Computed values

anatase TiO2 (I41/amd) with Cl at 3.12% of the O positions and a dopant density of 1.8 × 10²¹ /cm³, periodic array of neutral dopants, at the undoped r2SCAN lattice, site symmetry m; DFT-r2SCAN (remark: not checked against measurements); eigenstrain along the c axis -0.115 %; lattice strain perpendicular to the c axis upon cell relaxation 0.760 %; linear lattice dilation per unit dopant density 2.56 Å^3; calculated bandgap shift caused solely by the dopants' lattice strain -0.053 eV
Si3Ge (P-4m2) doped with tin to 1.9×10²⁰ cm⁻³ (0.521% of the silicon sites), chemically ordered alloy, neutral supercell dopants, site coordinated by 2 Si + 2 Ge, host r2SCAN lattice constants, mm2 site symmetry; DFT-r2SCAN (remark: not checked against measurements; another form is close in energy, and other methods may prefer it); eigenstrain along the c axis 0.076 %; lattice strain perpendicular to the c axis upon cell relaxation 0.075 %; linear lattice dilation per unit dopant density 4.00 Å^3; calculated bandgap shift caused solely by the dopants' lattice strain 0.005 eV
Si3Ge (P-4m2) doped with indium to 1.9×10²⁰ cm⁻³ (0.521% of the silicon sites), chemically ordered alloy, neutral supercell dopants, site coordinated by 2 Si + 2 Ge, host r2SCAN lattice constants, mm2 site symmetry; DFT-r2SCAN (remark: not checked against measurements; another form is close in energy, and other methods may prefer it); eigenstrain along the c axis 0.082 %; lattice strain perpendicular to the c axis upon cell relaxation 0.069 %; linear lattice dilation per unit dopant density 3.88 Å^3; calculated bandgap shift caused solely by the dopants' lattice strain 0.004 eV